DFT results

Task: estimate the r²SCAN-D4//ωB97X-D3(BJ) result for the gas-phase ion-pair formation e⁻ + HfCl4(thf) → HfCl3(thf)⁺ + Cl⁻ + e⁻ (thf: tetrahydrofuran) (remark: not checked against measurements).
Answer: thermochemical threshold Eth(0 K) 6.91 eV

Task: estimate the DLPNO-CCSD(T)/CBS//B3LYP-D4 plus ωB97M-V/SMD solvation result for neutral aqueous hydrolysis of Ga(OH)2(H2O)–AsH2 (a cluster mimicking GaAs) at the Ga–As bond (hydrolyzed in pure water, 3 more waters included explicitly) (remark: this method missed its lab check; no saddle was found, so a constrained structure stands in for it; includes the metal's uptake of water; the metal may hold too few waters).
Answer: G(TS2) − G(separated reactants) for the Ga–As bond-breaking step at 25 °C 90.1 kJ/mol

Q: What does HSE06 on r²SCAN+rVV10 geometries give for rock salt ZnO with Be on 8.33% of the cation sites (stress-free, one quasi-random Zn44Be4O48 cell) (remark: not checked against measurements)?
A: The VBO vs. wurtzite phase, anion-site alignment is 0.10 eV and the lowest unoccupied level relative to that of the wurtzite phase, aligned at the anions is 0.20 eV.

Task: estimate the harmonic transition-state theory on r²SCAN+rVV10//rev-vdW-DF2 result for the reaction MoF6* + AlH3* → MoF5* + AlH3F* on Mo(110) (remark: the same calculation in rev-vdW-DF2 missed its lab check on barriers; an adsorbed state has a lower form, perhaps behind a barrier; only an estimate, as no saddle converged; a reactant or product has no intact minimum; further bonds break past the saddle).
Answer: 200 °C forward rate constant per site at unit coverages, log10(k/s⁻¹) -1.9, 300 °C forward rate constant per site at unit coverages, log10(k/s⁻¹) 0.6 and 400 °C forward rate constant per site at unit coverages, log10(k/s⁻¹) 2.4

Task: estimate the optB88-vdW//r²SCAN+rVV10 result for the reaction O-H* + MoO2Br2 → O-MoO2Br* + HBr on methylated amorphous SiO2 (a model of SiOCH), with 2.8 Si-CH3 and 1.4 OH per nm² (1.45 nm² cell) (remark: r2SCAN+rVV10 missed its lab check on barriers; one patch of a glass that a learned potential made; the slab may have a lower form).
Answer: activation energy Ea referenced to the adsorbed state 0.94 eV and transition-state energy referenced to the reactants at infinite separation 0.08 eV

Q: What does DFT-r2SCAN give for Sn on Li's site in ferroelectric LiTaO3 (R3c)?
A: The nearest-neighbour Sn–O distance, charge state +3 is 2.01 Å, the Sn off-site displacement, q = +3 is 0.05 Å, the nearest-neighbour Sn–O distance, charge state +1 is 2.26 Å and the Sn off-site displacement, q = +1 is 0.33 Å.

Q: What does DD-r²SCAN give for Ta_Hf in ferroelectric orthorhombic HfO2 (lowest-energy structure taken separately for each charge) (remark: the supercell may bias an open shell's anisotropy; not checked against measurements)?
A: The dE_f/dε_∥ ((001) biaxial strain, tension positive, charge state -1, EF = E_VBM) is -26 meV/% and the linear coefficient of E_f(ε) for uniaxial stress in the [100] direction, ε > 0 in tension, charge state -1, εF at the VBM is 23 meV/%.

Task: estimate the scalar-relativistic MP2 result for a free pair of neutral chlorine and nickel atoms (lowest-lying state found, classical elastic scattering, repulsive part of the interaction, vs. relative kinetic energy) (remark: not checked against measurements).
Answer: transport cross section at 100 eV 2.89 Å², transport cross section at 300 eV 1.76 Å², transport cross section at 1000 eV 0.947 Å² and transport cross section at 3000 eV 0.449 Å²